Compound	Symmetry	Method	Remark	Result
Ta3W13	No. 38	OFR2	doubtful: it includes the strain energy of another functional's geometry	E_form -0.1 eV atom⁻¹
Ba4SnBr10	No. 87	HSE06 hybrid DFT	-	CBM effective mass 1.37 m₀